Computed values

Ba3Sr3Bi2N2 [P63/mmc] by G0W0 from r2SCAN, before the exciton → calculated band gap by G0W0, before the exciton 1.50 eV
wollastonite (CaSiO3) [No. 2] by G0W0 from r2SCAN, before the exciton → calculated band gap by G0W0, before the exciton 8.07 eV
K2ZnTe2 [Ibam] by G0W0 from r2SCAN, before the exciton → calculated band gap by G0W0, before the exciton 3.61 eV
BaSr2(PO4)2 [R-3m] by G0W0 from r2SCAN, before the exciton → calculated band gap by G0W0, before the exciton 8.59 eV
LaMoN3 [No. 161] by G0W0 from r2SCAN, before the exciton → calculated band gap by G0W0, before the exciton 1.92 eV
Ca2ZnO3 [No. 36] by G0W0 from r2SCAN, before the exciton → calculated band gap by G0W0, before the exciton 4.65 eV
Li4SnSe4 [Pnma] by G0W0 from r2SCAN, before the exciton → calculated band gap by G0W0, before the exciton 3.33 eV
Li4P2O7 [No. 2] by G0W0 from r2SCAN, before the exciton → calculated band gap by G0W0, before the exciton 9.61 eV
R-Nb2O5 [C2/m] by G0W0 from r2SCAN, before the exciton → calculated band gap by G0W0, before the exciton 4.26 eV
ZrS3 [No. 11] by G0W0 from r2SCAN, before the exciton → calculated band gap by G0W0, before the exciton 2.26 eV
ZnWO4 [P2/c] by G0W0 from r2SCAN, before the exciton → calculated band gap by G0W0, before the exciton 4.59 eV
CdZnS2 [P-4m2] by G0W0 from r2SCAN, before the exciton → calculated band gap by G0W0, before the exciton 2.83 eV
Ca6N3I2F [P-3m1] by G0W0 from r2SCAN, before the exciton → calculated band gap by G0W0, before the exciton 3.49 eV
MgB2O4 [No. 15] by G0W0 from r2SCAN, before the exciton → calculated band gap by G0W0, before the exciton 10.42 eV
La2MoO6 [No. 121] by G0W0 from r2SCAN, before the exciton → calculated band gap by G0W0, before the exciton 5.82 eV
PbB2Se4 [No. 97] by G0W0 from r2SCAN, before the exciton → calculated band gap by G0W0, before the exciton 2.98 eV